SCAN gives rhombohedral ordered Ba0.5Sr0.5Se0.5Te0.5 (space group R3m) a computed direct band gap of 2.551 eV.